* substrate-free ZrO₂ film with a thickness of 6 cation layers, cut parallel to the (001) plane of the polar Pca21 crystal, polar axis ∥ c, 1×2 cell (53 Å²), per cell: 2 OH⁻ added on the (+) face, as many H⁺ on the (−) face, 2 mid-film Zr replaced by Dy, 1 O vacancy: r2SCAN+rVV10 (remark: not checked against measurements; the doped film is only metastable; includes a rearrangement of a face) solution energy per Dy, taking up bixbyite Dy₂O₃ and giving off monoclinic ZrO₂ -0.078 eV per Dy